Computed values

[PET-OMat-S (machine-learned potential)] WVSiGe3 in Amm2: shear modulus (Hill average) = 116.9 GPa, Young's modulus (Hill average) = 280.0 GPa, Poisson's ratio (Hill average) = 0.198, longitudinal speed of sound in a polycrystal = 5.864 km/s, transverse speed of sound in a polycrystal = 3.599 km/s, elastic Debye temperature = 482.3 K